According to HSE06, FMn4O7 (Pc, no. 7) has a theoretical lowest direct bandgap of 0.26 eV.
According to HSE06, Cs2CeAc2S6 (C2/m) has a theoretical lowest direct bandgap of 2.53 eV, a bandgap calculated with spin–orbit coupling (SOC) of 2.39 eV and a theoretical spin-orbit-corrected direct band-gap energy of 2.40 eV.
According to HSE06, CoCuF6Pb (C2/c, no. 15) has a theoretical lowest direct bandgap of 3.39 eV and a bandgap calculated with spin–orbit coupling (SOC) of 3.38 eV.
According to HSE06, potassium Kurrol's salt (KO3P) (P2_1/c, no. 14) has a theoretical lowest direct bandgap of 7.01 eV and a bandgap calculated with spin–orbit coupling (SOC) of 7.01 eV.